compound & space group & method & remark & result \\
\hline
Mo8CuNa15O32 & R-3m & DFT (r2SCAN) & - & ρ 3.81 g/cm^3; energy relative to competing phases 12 meV atom⁻¹; cohesion energy 4.96 eV per atom \\
Mn3La4O12 & Cmce & DFT (r2SCAN) & the magnetic order is undecided & maximum magnetic moment on an individual atom 2.34 Bohr magnetons; magnetization 0.15 T; lowest energy among non-FM spin configurations, referenced to FM -12 meV per magnetic atom \\